DFT results

At the DFT-HSE06 level, tetragonal CuIn<sub>3</sub>P<sub>2</sub>Te<sub>2</sub>(114) surface (No. 115) (CuIn<sub>3</sub>P<sub>2</sub>Te<sub>2</sub>-terminated, with CuIn<sub>3</sub>P<sub>2</sub>Te<sub>2</sub> beneath, from the bulk band edges) shows an electron affinity of 4.32 eV.
At the DFT-HSE06 level, a complex of cadmium replacing indium and hydrogen in an interstitial position in zinc-blende indium(III) phosphide (No. 216) shows a total magnetization for charge state q = 0 of 0 μB.
At the r2SCAN with HSE06 band edges level, oxygen on the sulfur site in tetragonal Sr<sub>2</sub>CuGaO<sub>3</sub>S (No. 129) (under the most favorable growth conditions for the defect) shows an energy of defect formation with the Fermi level at the gap centre of 1.10 eV.
According to DFT-HSE06, monoclinic BeSnAsP(010) surface (No. 9) (P-terminated, with Be beneath, from the bulk band edges) has an IP of 5.40 eV.
At the r2SCAN with HSE06 band edges level, Cl on O's site in Y6SeO12 (R-3) (site 18f at 0.04 0.18 0.89) shows a zero-phonon line for electron capture in charge state 0 of 1.96 eV, a relaxation energy for electron capture in charge state 0 of 1.43 eV, a mean phonon energy ħω for electron capture at q = 0 of 53 meV, a lower limit of the Huang-Rhys parameter for electron capture at q = 0 of 26.8 and a configuration-coordinate crossing-point barrier for electron capture by the 0 charge state of 0.05 eV.
At the DFT-HSE06 level, a complex of chlorine replacing oxygen and iron replacing gallium in beta-gallia (No. 12) shows a (1+/0) thermodynamic transition level above the valence band edge of 3.04 eV and a donor ionization energy (1+/0) of 1.14 eV.
At the DFT-r2SCAN level, the (0001) face of hexagonal BaGaGe (barium gallium germanide) (No. 194) (terminated by half a plane of Ba, with Ge beneath) shows a work function of 1.98 eV.
At the r2SCAN with HSE06 band edges level, nitrogen replacing oxygen in cubic MgCd<sub>3</sub>O<sub>4</sub> (magnesium cadmium oxide) (No. 215) (under the most favorable growth conditions for the defect) shows an energy of defect formation with the Fermi level at the gap centre of 3.35 eV.